| Compound | System | Functional | Remark | Result |
|---|---|---|---|---|
| second transition state in the aqueous cleavage of the Si-O bond of SiF3-OSi(NH2)3 (a cluster model of silicon oxynitride) by H3PO4 | 3 further explicit waters, etchant at 1 mol/L, associative path; at this point: Si-O forms | ωB97M-V/SMD//B3LYP-D4 | - | WBI(Si–O_leaving) 0.61; IAO atomic charge at the Si centre 2.00 e; IAO partial charge of the leaving oxygen atom -1.00 e; forming-bond Si–O Wiberg index 0.07 |
| sixth intermediate in the aqueous cleavage of the Si-O bond of Si(NH2)2(OH)-OSiH3 (a cluster model of silicon oxynitride) by H3PO4 with H3O⁺ | 3 further explicit waters, etchant at 1 mol/L, its parts already together, associative path; at this point: adduct | ωB97M-V/SMD//B3LYP-D4 | - | WBI(Si–O_leaving) 0.56; IAO atomic charge at the Si centre 1.79 e; IAO partial charge of the leaving oxygen atom -1.01 e |
| the second transition state in the aqueous cleavage of the Si-O bond of Si(CH3)2-O in the ring Si(CH3)2O(SiH2O) (a cluster model of a low-k organosilicate) by water | 3 further explicit waters, in pure water, associative path; at this point: Si-O breaks | ωB97M-V/SMD//B3LYP-D4 | - | WBI(Si–O_leaving) 0.20; IAO atomic charge at the Si centre 1.66 e; IAO partial charge of the leaving oxygen atom -1.16 e |
| third transition state in the aqueous cleavage of the Si-O bond of Si(CH3)(OH)2-OSi(OH)3 (a cluster model of a low-k organosilicate) by H3PO4 with H3O⁺ | 3 further explicit waters, etchant at 1 mol/L, its parts already together, associative path; at this point: Si-O breaks | ωB97M-V/SMD//B3LYP-D4 | - | WBI(Si–O_leaving) 0.18; IAO atomic charge at the Si centre 1.82 e; IAO partial charge of the leaving oxygen atom -0.88 e |
| second intermediate in the aqueous cleavage of the Si-O bond of Si(CH3)(OH)2-OSiH3 (a cluster model of a low-k organosilicate) by H2O2 (keeping its O-O bond) | 3 further explicit waters, etchant at 1 mol/L, associative path; at this point: adduct | ωB97M-V/SMD//B3LYP-D4 | - | WBI(Si–O_leaving) 0.31; IAO atomic charge at the Si centre 1.78 e; IAO partial charge of the leaving oxygen atom -0.85 e |
| first intermediate in the aqueous cleavage of the Si-O bond of SiF3-OSi(OH)3 (a cluster model of SiO2) by acid hydrolysis with H3O⁺ | 1 further explicit water, etchant at 1 mol/L, associative path; at this point: adduct | ωB97M-V/SMD//B3LYP-D4 | - | WBI(Si–O_leaving) 0.72; IAO atomic charge at the Si centre 2.07 e; IAO partial charge of the leaving oxygen atom -1.03 e |
| the third transition state in the aqueous cleavage of the Si-O bond of Si(OH)3-OC(O)CH3 (a cluster model of deposited SiO2) by HF | 3 further explicit waters, etchant at 1 mol/L, associative path; at this point: Si-O breaks and H transfer | ωB97M-V/SMD//B3LYP-D4 | - | WBI(Si–O_leaving) 0.39; IAO atomic charge at the Si centre 1.94 e; IAO partial charge of the leaving oxygen atom -0.63 e |
| intermediate species in Si–O bond rupture through attack of OH⁻ on Si(OSiH3)(OH)2-OSiH3 (a molecular model of SiO2) in aqueous medium | 2 further explicit waters, etchant at 1 mol/L, associative path; at this point: adduct | ωB97M-V/SMD//B3LYP-D4 | - | WBI(Si–O_leaving) 0.54; IAO atomic charge at the Si centre 1.85 e; IAO partial charge of the leaving oxygen atom -1.05 e |
| first transition state in the aqueous cleavage of the Si-O bond of Si(OH)3-OB(OH)3⁻ (a cluster model of borosilicate glass) by HO2⁻ (keeping its O-O bond) | 3 further explicit waters, etchant at 1 mol/L, associative path; at this point: Si-O forms | ωB97M-V/SMD//B3LYP-D4 | continuum solvation is poor at so high a charge | WBI(Si–O_leaving) 0.72; IAO atomic charge at the Si centre 1.87 e; IAO partial charge of the leaving oxygen atom -0.91 e; forming-bond Si–O Wiberg index 0.23 |
| first saddle point on the aqueous acid-hydrolysis path with H3O⁺ for Si-O bond cleavage in the SiO2 model cluster SiF3-OSi(OH)3 | 4 further explicit waters, etchant at 1 mol/L, associative path; at this point: Si-O forms | ωB97M-V/SMD//B3LYP-D4 | - | WBI(Si–O_leaving) 0.73; IAO atomic charge at the Si centre 2.08 e; IAO partial charge of the leaving oxygen atom -1.02 e; forming-bond Si–O Wiberg index 0.26 |
| third intermediate in the aqueous cleavage of the Si-O bond of SiF3-OAl(OH)2(H2O) (a cluster model of a silicate of Al) by HF2⁻ | 3 further explicit waters, etchant at 1 mol/L, associative path; at this point: adduct | ωB97M-V/SMD//B3LYP-D4 | - | WBI(Si–O_leaving) 0.44; IAO atomic charge at the Si centre 2.01 e; IAO partial charge of the leaving oxygen atom -0.88 e |
| TS2 structure for aqueous-phase Si–O scission of SiF3-OSi(OH)3 (a molecular model of SiO2) by the HF2⁻ anion | 2 further explicit waters, etchant at 1 mol/L, associative path; at this point: Si-F forms and H transfer | ωB97M-V/SMD//B3LYP-D4 | - | WBI(Si–O_leaving) 0.62; IAO atomic charge at the Si centre 2.01 e; IAO partial charge of the leaving oxygen atom -1.03 e; forming-bond Si–F Wiberg index 0.16 |
| second saddle point for aqueous scission of the Si-O bond in Si(CH3)(OH)2-OSiH3 by the OH⁻ anion (low-k SiCOH cluster model) | 4 further explicit waters, etchant at 1 mol/L, associative path; at this point: Si-O breaks | ωB97M-V/SMD//B3LYP-D4 | - | WBI(Si–O_leaving) 0.22; IAO atomic charge at the Si centre 1.79 e; IAO partial charge of the leaving oxygen atom -1.06 e |
| TS2 structure for aqueous-phase Si–O scission of Si(OH)2F-OSiH3 (a molecular model of SiO2) by the HF2⁻ anion | no further explicit waters, etchant at 1 mol/L, associative path; at this point: Si-O breaks and H transfer | ωB97M-V/SMD//B3LYP-D4 | - | WBI(Si–O_leaving) 0.25; IAO atomic charge at the Si centre 1.99 e; IAO partial charge of the leaving oxygen atom -0.91 e |
| the second transition state in the aqueous cleavage of the Si-O bond of SiF3-OAl(OH)2(H2O) (a cluster model of a silicate of Al) by F⁻ | 3 further explicit waters, etchant at 1 mol/L, associative path; at this point: H transfer | ωB97M-V/SMD//B3LYP-D4 | - | WBI(Si–O_leaving) 0.63; IAO atomic charge at the Si centre 2.06 e; IAO partial charge of the leaving oxygen atom -0.94 e |
| second transition state in the aqueous cleavage of the Si-O bond of Si(OH)3-OC(O)CH3 (a cluster model of deposited SiO2) by H3PO4 | 3 further explicit waters, etchant at 1 mol/L, associative path; at this point: Si-O breaks and 2 H transfers | ωB97M-V/SMD//B3LYP-D4 | - | WBI(Si–O_leaving) 0.42; IAO atomic charge at the Si centre 1.90 e; IAO partial charge of the leaving oxygen atom -0.62 e |
| 1st TS of Si-O scission in SiO2 wet etching (etchant H3PO4, water solvent, cluster model Si(OSiH3)(OH)2-OSiH3) | 4 further explicit waters, etchant at 1 mol/L, associative path; at this point: Si-O forms | ωB97M-V/SMD//B3LYP-D4 | - | WBI(Si–O_leaving) 0.67; IAO atomic charge at the Si centre 1.88 e; IAO partial charge of the leaving oxygen atom -1.00 e; forming-bond Si–O Wiberg index 0.26 |
| the second transition state in the aqueous cleavage of the Si-O bond of Si(OH)3-OSi(OSiH3)3 (a cluster model of SiO2) by water | 3 further explicit waters, in pure water, associative path; at this point: H transfer | ωB97M-V/SMD//B3LYP-D4 | - | WBI(Si–O_leaving) 0.51; IAO atomic charge at the Si centre 1.88 e; IAO partial charge of the leaving oxygen atom -1.01 e |
| the intermediate in the aqueous cleavage of the Si-O bond of Si(OSiH3)2F-OSiH3 (a cluster model of SiO2) by F⁻ | 3 further explicit waters, etchant at 1 mol/L, associative path; at this point: adduct | ωB97M-V/SMD//B3LYP-D4 | - | WBI(Si–O_leaving) 0.66; IAO atomic charge at the Si centre 1.93 e; IAO partial charge of the leaving oxygen atom -1.00 e |
| second intermediate in the cleavage of the Si–O bond of the SiO2 cluster model Si(OSiH3)F2-OSiH3 by HF2⁻ in aqueous solution | 4 further explicit waters, etchant at 1 mol/L, associative path; at this point: adduct | ωB97M-V/SMD//B3LYP-D4 | - | WBI(Si–O_leaving) 0.48; IAO atomic charge at the Si centre 1.94 e; IAO partial charge of the leaving oxygen atom -0.97 e |
| second intermediate in the aqueous cleavage of the Si-O bond of Si(OH)3-OGe(OH)3 (a cluster model of SiGe's oxide) by H2F3⁻ | 3 further explicit waters, etchant at 1 mol/L, associative path; at this point: adduct | ωB97M-V/SMD//B3LYP-D4 | - | WBI(Si–O_leaving) 0.41; IAO atomic charge at the Si centre 1.93 e; IAO partial charge of the leaving oxygen atom -0.82 e; Wiberg bond order (WBO) of the new silicon–fluorine bond 0.52 |
| second transition state in the aqueous cleavage of the Si-O bond of Si(OSiH3)(CH3)2-OSiH3 (a cluster model of a low-k organosilicate) by OH⁻ with N(CH3)4⁺ | 3 further explicit waters, etchant at 1 mol/L, its parts already together, associative path; at this point: Si-O breaks | ωB97M-V/SMD//B3LYP-D4 | - | WBI(Si–O_leaving) 0.21; IAO atomic charge at the Si centre 1.66 e; IAO partial charge of the leaving oxygen atom -1.05 e |
| second transition state in the aqueous cleavage of the Si-O bond of Si(OH)2-O in the ring Si(OH)2O(SiH2O) (a cluster model of strained SiO2) by HF with H3PO4 | 3 further explicit waters, etchant at 1 mol/L, its parts already together, associative path; at this point: Si-O breaks and H transfer | ωB97M-V/SMD//B3LYP-D4 | - | WBI(Si–O_leaving) 0.35; IAO atomic charge at the Si centre 1.92 e; IAO partial charge of the leaving oxygen atom -0.97 e |
| 1st TS of Si-O scission in SiO2 wet etching (etchant H3PO4, water solvent, cluster model SiF3-OSi(OH)3) | no further explicit waters, etchant at 1 mol/L, associative path; at this point: Si-O forms | ωB97M-V/SMD//B3LYP-D4 | - | WBI(Si–O_leaving) 0.74; IAO atomic charge at the Si centre 2.08 e; IAO partial charge of the leaving oxygen atom -1.02 e; forming-bond Si–O Wiberg index 0.24 |
| first transition state, in aqueous solution, for Si-O bond cleavage in the low-k SiOCH model cluster Si(OSiH3)(CH3)2-OSiH3 by H2F3⁻ | 3 further explicit waters, etchant at 1 mol/L, associative path; at this point: Si-F forms and 2 H transfers | ωB97M-V/SMD//B3LYP-D4 | - | WBI(Si–O_leaving) 0.51; IAO atomic charge at the Si centre 1.68 e; IAO partial charge of the leaving oxygen atom -0.94 e; forming-bond Si–F Wiberg index 0.21 |
| second transition state in the aqueous cleavage of the Si-O bond of SiF3-OGa(OH)2(H2O) (a cluster model of a silicate of Ga) by H3PO4 | 3 further explicit waters, etchant at 1 mol/L, associative path; at this point: 2 H transfers | ωB97M-V/SMD//B3LYP-D4 | - | WBI(Si–O_leaving) 0.64; IAO atomic charge at the Si centre 2.02 e; IAO partial charge of the leaving oxygen atom -0.91 e |
| the third transition state in the aqueous cleavage of the Si-O bond of Si(OH)2-O in the ring Si(OH)2O(SiH2O)3 (a cluster model of SiO2) by HF | 3 further explicit waters, etchant at 1 mol/L, associative path; at this point: H transfer | ωB97M-V/SMD//B3LYP-D4 | - | WBI(Si–O_leaving) 0.41; IAO atomic charge at the Si centre 1.92 e; IAO partial charge of the leaving oxygen atom -0.91 e |
| second transition state in the aqueous cleavage of the Si-O bond of Si(OH)3-OH by acid hydrolysis with H3O⁺ | 6 further explicit waters, etchant at 1 mol/L, associative path; at this point: H transfer | ωB97M-V/SMD//B3LYP-D4 | - | WBI(Si–O_leaving) 0.43; IAO atomic charge at the Si centre 1.89 e; IAO partial charge of the leaving oxygen atom -0.72 e |
| intermediate in the aqueous cleavage of the Si-O bond of Si(CH2CH2CF3)(OH)2-OSiH3 (a cluster model of a low-k film or a silane's monolayer) by H3PO4 | 3 further explicit waters, etchant at 1 mol/L, associative path; at this point: adduct | ωB97M-V/SMD//B3LYP-D4 | - | WBI(Si–O_leaving) 0.30; IAO atomic charge at the Si centre 1.79 e; IAO partial charge of the leaving oxygen atom -0.85 e |
| second transition state in the aqueous cleavage of the Si-O bond of SiF-O at a corner of the prism Si6O9, on the edge between its two triangles, whose other corners bear H (a cluster model of SiO2) by water | 3 further explicit waters, in pure water, associative path; at this point: H transfer | ωB97M-V/SMD//B3LYP-D4 | - | WBI(Si–O_leaving) 0.65; IAO atomic charge at the Si centre 1.94 e; IAO partial charge of the leaving oxygen atom -1.01 e |
| the fourth transition state in the aqueous cleavage of the Si-O bond of Si(NH2)2(OH)-OSiH3 (a cluster model of silicon oxynitride) by HO2⁻ (keeping its O-O bond) | 3 further explicit waters, etchant at 1 mol/L, associative path; at this point: Si-O breaks | ωB97M-V/SMD//B3LYP-D4 | - | WBI(Si–O_leaving) 0.15; IAO atomic charge at the Si centre 1.77 e; IAO partial charge of the leaving oxygen atom -1.07 e |
| intermediate in the aqueous cleavage of the Si-O bond of SiF-O at a bridgehead of the cage Si(OSiH2O)3SiH (a cluster model of SiO2) by HF2⁻ | 3 further explicit waters, etchant at 1 mol/L, associative path; at this point: adduct | ωB97M-V/SMD//B3LYP-D4 | - | WBI(Si–O_leaving) 0.53; IAO atomic charge at the Si centre 1.94 e; IAO partial charge of the leaving oxygen atom -1.01 e |